DFT results

cubic Cs2NaSbCl6 by rev-vdW-DF2 => magnetic moment per atom 0.0 μB/atom
ZrNbN2 (I41/amd) by r²SCAN => volume 11 Å^3/atom
KTe2O6 (R-3m, rhombohedral) by r²SCAN => electronic part of the relative permittivity at the r²SCAN level 5.28
Cs2HgSiTe4 (C2, monoclinic) by r²SCAN+rVV10 => theoretical direct gap E_g^dir 1.70 eV
indium(II) sulfide (InS) (R-3m, rhombohedral) by HSE06+D3 => theoretical bandgap 1.6 eV [experiment: InS (β, orthorhombic, Pnnm): band gap 2.07 eV (indirect)]
Be2B2O5 (Pna21) by r²SCAN => ρ 3.10 g cm⁻³, energy relative to competing phases 15 meV per atom, atomisation energy per atom 6.55 eV/atom
ordered Cs1.5K0.5ReN3 (C2/m, monoclinic) by r²SCAN => ρ 5.40 g cm⁻³, energy relative to competing phases 6 meV per atom, atomisation energy per atom 4.37 eV/atom
Sr2Sn (Pnma, orthorhombic) by r²SCAN => magnetic moment per atom 0.0 μB/atom
CaHf2Sn4 (I4/mmm, tetragonal) by r²SCAN => volume 24 Å^3/atom
RhGa5 (I4/mcm), spin-orbit: if heavy by isotropic Eliashberg theory in r²SCAN => T_c (isotropic Migdal–Eliashberg) 6.5 K
CaMgZn2O4 (Cmc21, orthorhombic) by r²SCAN => maximum electromechanical coupling coefficient k_t² 16.7 %, maximum longitudinal piezoelectric coefficient d_33 25.5 pC/N, largest e_33 over all crystal orientations 1.47 C/m², highest e31,f of a substrate-clamped film 1.57 C/m², maximum longitudinal piezoelectric voltage coefficient 206.6 mV m/N, highest thin-film figure of merit for energy harvesting (e31,f²/ε) 28.7 GPa
zinc selenate (ZnSeO4) (I-4, tetragonal) by r²SCAN+rVV10 => bulk modulus 18 GPa
AgScSe2 (R3m, rhombohedral) by r²SCAN+rVV10 => volume 23 Å^3/atom
CoRhSe3 (R-3, rhombohedral), (0001)-oriented surface, nonmagnetic calculation by r²SCAN+rVV10 => E_vac − E_VBM 5.5 eV
ZnB4N4 (P-3m1, trigonal) by r²SCAN+rVV10 => ρ 3.13 g cm⁻³, energy relative to competing phases 17 meV per atom, atomisation energy per atom 6.36 eV/atom, total DOS at the Fermi energy 0.03 per eV per atom
α-trigermanium tetranitride by r²SCAN, at 300 K with vibrations => vibrationally corrected r²SCAN volume at 300 K 12.48 Å^3/atom
TiTaO4 (I-4m2, tetragonal), (100)-oriented surface by PBEsol => work function φ 3.2 eV
ordered LiMgGa0.5Al0.5N2 (P21, monoclinic) by the Bethe-Salpeter equation (on r²SCAN's bands) => Bethe-Salpeter binding energy E_b of the first singlet exciton 0.183 eV, first bright exciton energy above S_1 0.000 meV, offset above S_1 of the lowest singlet exciton that is not optically dark 0.000 meV, first bright exciton's total oscillator strength 0.42 per nm³, polarization-maximized oscillator strength of the lowest bright excitonic transition 1.3 per nm³
cubic titanium trialuminide by PBEsol => magnetic moment per atom 0.0 μB/atom
LaPt3Se4 (Pm-3n, cubic) by r²SCAN => formation enthalpy -0.9 eV/atom
Ge2SeCl2 (R3m, rhombohedral) by HSE06 with spin-orbit coupling where it matters, at 300 K => conduction-band DOS effective mass from HSE06 0.44 m_e
Hf6CN3 (Pm) by r²SCAN => shear elastic modulus 138 GPa, elastic modulus 341 GPa
cadmium(II) sulfide (CdS) (P63/mmc, hexagonal) by r²SCAN+D4 => ρ 5.02 g cm⁻³, energy relative to competing phases 73 meV per atom [experiment: CdS (hexagonal, P63mc): density 4.82 g/cm³ (298 K)]
Cs3ZrTeBr5 (Cmmm) by HSE06 => theoretical direct gap E_g^dir 1.75 eV, theoretical band gap with SOC 1.66 eV